r2SCAN on HSE06 geometries run on wurtzite AlN [P63mc], Sc on Al's site next to a vacancy of N, charge 0, spin 1/2, about Cs symmetry, nucleus: Al with 4 N at 1.87 to 1.90 Å, 5.35 Å from the atom with the most spin, mean of 2 alike finished: ²⁷Al CQ = 2.03 MHz, spin density integrated over the atom's Voronoi cell = 0.009 electrons